DFT results

At the PBEsol on r²SCAN geometries level, one impact of a neutral 5 eV H atom on dimerized Si(100) (2×1) with a single Br chemisorbed on every dimer atom (incident along the normal, aimed at a point 0.1 Å from the highest Si atom, on a line that passes 0.77 Å from Br 2.1 Å above the top and 0.10 Å from Si at the top, slab at 0 K) (remark: not checked against measurements; a longer run might end differently; one trajectory, not a mean) shows a lasting energy change (of the relaxed slab holding the H and whatever left it, at rest, over the untouched slab and the free projectile) of -1.20 eV.